DFT results

Crystal  Symmetry  System  Functional  Remark  Result
WMo7N8  Cm  -1.5% biaxial strain in the (010) plane  GGA-PBE  -  D(E) averaged from about 0.4 eV below to about 0.4 eV above E_F 0.394 states/eV per atom; energy relative to the unstrained structure 10.21 meV atom⁻¹; mean biaxial stress (tension positive) -10.67 GPa
ZrNb2Mo3N6  P3m1  -  GGA-PBE  -  D(E) averaged from about 0.4 eV below to about 0.4 eV above E_F 0.391 states/eV per atom
EuLaP2O8  I-4m2  -  GGA-PBEsol  -  D(E) averaged from about 0.4 eV below to about 0.4 eV above E_F 0.712 states/eV per atom; spin polarization ratio near the Fermi energy 93.89 %; maximum spin magnetic moment on a single atom 6.025 μB
Ta3WC4  P2/m  -  r²SCAN  -  D(E) averaged from about 0.4 eV below to about 0.4 eV above E_F 0.314 states/eV per atom
Nb5Si3  P63/mcm  -  PW91  -  D(E) averaged from about 0.4 eV below to about 0.4 eV above E_F 0.707 states/eV per atom
Ru6MoSi6  P6/mmm  on the lattice of Co6MoSi6  GGA-PBEsol  doubtful: the average over energy may be far from the value at the Fermi level itself, and can even change the other way  D(E) averaged from about 0.4 eV below to about 0.4 eV above E_F 0.640 states/eV per atom
MoNbS3Se  P3m1  at 3 GPa  r²SCAN+D3(BJ)  -  D(E) averaged from about 0.4 eV below to about 0.4 eV above E_F 0.344 states/eV per atom
Al2Nb3Ti3C4  P-3m1  -3% biaxial strain in the (10-10) plane  RPBE  -  D(E) averaged from about 0.4 eV below to about 0.4 eV above E_F 0.314 states/eV per atom
MoHfSr3O7  I4mm  -  r²SCAN  -  D(E) averaged from about 0.4 eV below to about 0.4 eV above E_F 0.149 states/eV per atom; spin polarization ratio near the Fermi energy 76.41 %
WMoAl10  P312  at 12 GPa  LDA  -  D(E) averaged from about 0.4 eV below to about 0.4 eV above E_F 0.167 states/eV per atom
Re4Se5S3  Cm  -  r²SCAN+D3(BJ)  -  D(E) averaged from about 0.4 eV below to about 0.4 eV above E_F 0.448 states/eV per atom
Ge4S5Te3  Pm  on the lattice of Hf4S5Te3  LDA  -  D(E) averaged from about 0.4 eV below to about 0.4 eV above E_F 0.416 states/eV per atom
TiNbN2  P2/m  +1.6% biaxial strain in the (001) plane  GGA-PBEsol  -  D(E) averaged from about 0.4 eV below to about 0.4 eV above E_F 0.430 states/eV per atom
B2NAs  P3m1  -  GFN1-xTB (tight binding)  -  D(E) averaged from about 0.4 eV below to about 0.4 eV above E_F 0.225 states/eV per atom
TaAlTe4  P-6m2  -  PBE+D3(BJ)  -  D(E) averaged from about 0.4 eV below to about 0.4 eV above E_F 0.645 states/eV per atom
Si8Ge3C3Sn2  P3m1  +1% uniaxial strain along [0001]  r²SCAN  -  D(E) averaged from about 0.4 eV below to about 0.4 eV above E_F 0.174 states/eV per atom; energy relative to the unstrained structure 1.269 meV atom⁻¹; σ (uniaxial, tension positive) 2.107 GPa
Cu2SSe  P-6m2  at 6 GPa  WC  -  D(E) averaged from about 0.4 eV below to about 0.4 eV above E_F 0.318 states/eV per atom
SbGaSe2Te  P3m1  -  r²SCAN+D3(BJ)  -  D(E) averaged from about 0.4 eV below to about 0.4 eV above E_F 0.216 states/eV per atom
CdO  P3121  on the lattice of HgO  PBE+D3(BJ)  doubtful  D(E) averaged from about 0.4 eV below to about 0.4 eV above E_F 0.050 states/eV per atom
Sn3C2Ge  P63mc  -0.75% biaxial strain in the (0001) plane  revTPSS  -  D(E) averaged from about 0.4 eV below to about 0.4 eV above E_F 0.243 states/eV per atom; energy relative to the unstrained structure 1.226 meV atom⁻¹; mean biaxial stress (tension positive) -1.217 GPa
CoAgCuAl  I-4m2  +2% biaxial strain in the (001) plane, other dimensions held  GGA-PBEsol  -  D(E) averaged from about 0.4 eV below to about 0.4 eV above E_F 0.900 states/eV per atom; maximum spin magnetic moment on a single atom 1.084 μB; energy relative to the unstrained structure 9.364 meV atom⁻¹; mean biaxial stress (tension positive) 5.539 GPa
FeMn3La4Si4  I-42m  -  GGA-PBEsol  -  D(E) averaged from about 0.4 eV below to about 0.4 eV above E_F 0.959 states/eV per atom; spin polarization ratio near the Fermi energy -40.38 %; maximum spin magnetic moment on a single atom 1.714 μB
Mo3TaS8  P-6m2  +1.5% biaxial strain in the (0001) plane  r²SCAN  -  D(E) averaged from about 0.4 eV below to about 0.4 eV above E_F 0.172 states/eV per atom
NbTaTiC3  P-3m1  P-3m1 order with 33% unlike pairs  GGA-PBE  -  D(E) averaged from about 0.4 eV below to about 0.4 eV above E_F 0.323 states/eV per atom